Simulation summary

compound & symmetry & theory & remark & energy of formation [eV/atom] \\
\hline
ZnNi2Ga & No. 123 & SevenNet-l3i5 (machine-learned potential) & doubtful: it relaxed to a cell whose proportions differ from the given one's by over 8% & -0.33 \\
Cs3La3Te2S4 & No. 1 & r2SCAN+D3(BJ)-ATM & doubtful: it includes the strain energy of another functional's geometry & -2.04 \\
LiTlSSe & No. 24 & DFT-PBEsol & - & -0.62 \\
LiNaMoO4 & No. 82 & BEEF-vdW & - & -2.19 \\
ordered YInSe1.5S1.5 & No. 8 & r2SCAN+D3(BJ) & - & -1.52 \\
IrPtGeSi & No. 31 & DFT-PBEsol & - & -0.62 \\
Tl2PbCl6 & No. 164 & DFT-PBEsol & - & -0.86 \\
InGaSSe & Cm & rVV10 & - & -0.58 \\
La2GaSi3 & Pmm2 & DFT-HSE06 & - & -0.73 \\
TiTaW4 & No. 65 & MS-B86bl & - & -0.09 \\
TaTiW8 & P-1 & DFT-HSE06 & - & -0.05 \\
ordered ZnSe0.5Te0.5 & No. 59 & DFT (LDA) & - & -0.21 \\